formula  space group  functional  result
V$_{3}$W$_{2}$Mo$_{3}$  No. 71  r²SCAN  average Bader volume per V atom 10.7 Å3; average Bader volume per W atom 16.9 Å3; average Bader volume per Mo atom 17.4 Å3
CoGa$_{2}$  No. 70  r²SCAN  average Bader volume per Co atom 12.6 Å3; average Bader volume per Ga atom 14.8 Å3
BaI$_{2}$F$_{8}$  No. 82  r²SCAN  average Bader volume per Ba atom 24.1 Å3; average Bader volume per I atom 26.0 Å3; average Bader volume per F atom 16.1 Å3
MgAuGe  No. 216  r²SCAN  average Bader volume per Mg atom 6.2 Å3; average Bader volume per Au atom 30.3 Å3; average Bader volume per Ge atom 22.8 Å3
C24H34Cl2N4NiO4P2S4  P-1  r2SCAN+rVV10  average Bader volume per S atom 32.8 Å3; average Bader volume per Cl atom 32.6 Å3
C$_{2}$H$_{14}$N$_{6}$O$_{6}$P$_{2}$Zn  No. 43  r2SCAN+rVV10  average Bader volume per Zn atom 11.1 Å3; average Bader volume per C atom 4.5 Å3; average Bader volume per P atom 3.7 Å3; average Bader volume per O atom 17.1 Å3; average Bader volume per N atom 17.6 Å3; average Bader volume per H atom 3.7 Å3
ZrNi2Si2  P4/nmm  r²SCAN  average Bader volume per Zr atom 13.6 Å3; average Bader volume per Ni atom 14.1 Å3; average Bader volume per Si atom 12.9 Å3
AgAlTeSe  No. 9  r2SCAN+rVV10  average Bader volume per Ag atom 24.0 Å3; average Bader volume per Al atom 7.3 Å3; average Bader volume per Te atom 42.5 Å3; average Bader volume per Se atom 34.8 Å3
PuSn$_{2}$I$_{6}$  No. 12  r2SCAN+rVV10  average Bader volume per Pu atom 25.3 Å3; average Bader volume per Sn atom 25.4 Å3; average Bader volume per I atom 49.0 Å3
Ba$_{4}$PdAu$_{2}$  No. 12  r²SCAN  average Bader volume per Ba atom 37.5 Å3; average Bader volume per Pd atom 43.8 Å3; average Bader volume per Au atom 46.2 Å3
Ba$_{4}$TiAs$_{4}$  No. 218  r2SCAN+rVV10  average Bader volume per Ba atom 30.2 Å3; average Bader volume per Ti atom 11.5 Å3; average Bader volume per As atom 43.1 Å3
C$_{4}$H$_{9}$NO$_{3}$  No. 19  r2SCAN+rVV10  average Bader volume per C atom 6.9 Å3; average Bader volume per H atom 4.4 Å3; average Bader volume per O atom 16.2 Å3; average Bader volume per N atom 12.4 Å3
LaBe$_{3}$As$_{3}$  No. 62  r²SCAN  average Bader volume per La atom 21.5 Å3; average Bader volume per Be atom 2.7 Å3; average Bader volume per As atom 32.1 Å3
Zr4GeN2  Cmcm  r²SCAN  average Bader volume per Zr atom 14.6 Å3; average Bader volume per Ge atom 24.6 Å3; average Bader volume per N atom 13.1 Å3
YGa$_{2}$BO$_{6}$  No. 15  r²SCAN  average Bader volume per Y atom 12.3 Å3; average Bader volume per Ga atom 9.0 Å3; average Bader volume per B atom 1.1 Å3; average Bader volume per O atom 13.8 Å3
C$_{20}$H$_{36}$BrCuN$_{4}$  No. 119  r2SCAN+rVV10  average Bader volume per N atom 18.0 Å3; average Bader volume per H atom 7.0 Å3; average Bader volume per Cu atom 13.9 Å3; average Bader volume per C atom 9.9 Å3; average Bader volume per Br atom 40.3 Å3